DFT-r2SCAN predicts that an O atom (bonded to 2 In, 1 Ga and 1 Zn; 3.30 Å from the defect) at an O vacancy (charge 0; the missing O was bonded to 1 In, 1 Ga and 1 Zn; nearest metals In at 1.7 Å, Zn at 2.0 Å, Ga at 2.1 Å, Zn at 2.8 Å and Ga at 3.1 Å) in amorphous phase of InGaZnO<sub>4</sub> (3 K/ps quench) (remark: not checked against measurements; a learned potential made the glass; it may ionize in a larger cell; with the core hole its sign may differ) has an initial-state O 1s core-level shift (CLS) from the mean O binding energy in the defect-free film of 0.20 eV and a change in the atom's initial-state O 1s binding energy on introducing the defect of -0.18 eV.